Within r²SCAN+D3(BJ)-ATM, orthorhombic C3 Si2 [Imma] (+2.4% biaxial strain in the (010) plane) (remark: doubtful: the k-mesh, or the interpolation on it, may be too coarse) is found to have a DOS near E_F (about ±0.2 eV) of 0.214 states/eV per atom.
tetragonal Ti4VIn3 intermetallic [I4/mmm] (+2% uniaxial strain along [100]) was studied in PBEsol, where its DOS near E_F (about ±0.2 eV) equals 0.633 states/eV per atom, its strain energy E_s equals 2.131 meV atom⁻¹ and its uniaxial stress (tension positive) equals 2.000 GPa.
trigonal Fe2Co3 intermetallic [P3m1] (-1% uniaxial strain along [0001]) was studied in BLYP, where its DOS near E_F (about ±0.2 eV) equals 1.379 states/eV per atom, its spin polarization ratio near the Fermi energy equals -12.19 % and its largest on-site spin moment equals 2.194 Bohr magnetons.
tetragonal CoPtPdSi3 (cobalt platinum palladium silicide) [P4mm] (at 20 GPa) was studied in LDA, where its DOS near E_F (about ±0.2 eV) equals 0.469 states/eV per atom.
Within PBEsol, hcp Mg (+3% biaxial strain in the (0001) plane, other dimensions held) (remark: doubtful) is found to have a DOS near E_F (about ±0.2 eV) of 0.403 states/eV per atom and a strain energy E_s of 9.161 meV atom⁻¹.
Within r²SCAN+D3(BJ)-ATM, TiNb2Ru4Al [R-3m] (-2% biaxial strain in the (0001) plane) is found to have a DOS near E_F (about ±0.2 eV) of 0.296 states/eV per atom, a strain energy E_s of 16.25 meV atom⁻¹ and an avg. in-plane stress (+ = tension) of -9.059 GPa.
tetragonal AgSe (silver selenide) [I4/m] (+2.4% uniaxial strain along [001]) was studied in LDA, where its DOS near E_F (about ±0.2 eV) equals 0.356 states/eV per atom.
Within HSE06, RuO2 [P42/mnm] (+1% biaxial strain in the (110) plane) is found to have a DOS near E_F (about ±0.2 eV) of 0.181 states/eV per atom.